DFT results

MgCdIn4O8 in F-43m was studied in PBE, where its calculated bandgap equals 1.19 eV. A sheet of Ge2NBr in Pmn21 (1 layer) was studied in PBE0@PBE, where its calculated bandgap equals 2.24 eV. A 2D slab of BiSbS3 in #11 (2 ML) was studied in HSE06@PBE, where its calculated bandgap equals 1.16 eV. A (100) surface slab of Ga2O3 (roughly 12 Å in thickness, outermost Ga sites occupied by In) was studied in PBEsol, where its calculated bandgap equals 2.13 eV.